{"formula": "N dangling-bond site backed by two Si with F added, close to the Si₃N₄/polar-Al₀.₂₅Ga₀.₇₅N interfaces", "case": "3.3 Å into the amorphous Si3N4 from interface 1, the metal face, (0001), of Al0.25Ga0.75N against Si3N4", "xc": "HSE", "remark": "one site in one model; the site was built around H, so may be tight; a lower structure may be missing; a nearby site is lower; a lower state of another sort isn't counted; not checked against measurements", "fluorine binding energy relative to the interstitial 4.7 Å inside amorphous Si₃N₄, with the Fermi level at the Al₀.₂₅Ga₀.₇₅N valence band maximum (positive if bound) [eV]": 1.11}